Calculated properties

At the harmonic transition-state theory on optB88-vdW//rev-vdW-DF2 level, CH3C(C)C(CH2)CH2(a) → CH3C(C)C(CH)CH2(a) + H(a) on the Ru(10-15) facet (remark: the same calculation in rev-vdW-DF2 missed its lab check on barriers) shows a log10 of the forward rate constant in s⁻¹ (200 °C) of 2.5, a log10 of the forward rate constant in s⁻¹ (300 °C) of 4.4, a log10 of the forward rate constant in s⁻¹ (400 °C) of 5.7 and a log10 of the backward rate constant in s⁻¹ (300 °C, per site at unit coverages) of 6.1.
According to harmonic transition-state theory on RPBE//rev-vdW-DF2, the surface step MoO2Cl2* + SiI3* → MoO2Cl* + SiClI3* on the silicon-terminated (112) face of tetragonal MoSi2 (remark: close to its periodic image, so may depend on the cell's size; only an estimate, as no saddle converged) has a log10 of the forward rate constant in s⁻¹ (200 °C, per site at unit coverages) of -3.1, a log10 of the forward rate constant in s⁻¹ (300 °C, per site at unit coverages) of -0.3 and a log10 of the forward rate constant in s⁻¹ (400 °C, per site at unit coverages) of 1.6.
At the harmonic transition-state theory on r2SCAN+rVV10//rev-vdW-DF2 level, the reaction CHNH* → CH* + NH* on Al-terminated θ-CuAl2(001) (remark: the same calculation in rev-vdW-DF2 missed its lab check on barriers) shows a log10 of the forward rate constant in s⁻¹ (200 °C) of 2.1, a log10 of the forward rate constant in s⁻¹ (300 °C) of 4.0, a log10 of the forward rate constant in s⁻¹ (400 °C) of 5.4 and a log10 of the backward rate constant in s⁻¹ (300 °C, per site at unit coverages) of -10.3.
At the harmonic transition-state theory on RPBE//rev-vdW-DF2 level, the reaction MoH2Cp2* + H* → MoH2(Cp)* + CpH* on Mo/N-terminated β-Mo2N(001) (remark: the saddle is only one stage's, and another may be higher; DFT didn't follow the whole path) shows a log10 of the forward rate constant in s⁻¹ (200 °C, per site at unit coverages) of -2.4, a log10 of the forward rate constant in s⁻¹ (300 °C, per site at unit coverages) of 0.3, a log10 of the forward rate constant in s⁻¹ (400 °C, per site at unit coverages) of 2.3 and a log10 of the backward rate constant in s⁻¹ (300 °C, per site at unit coverages) of -4.7.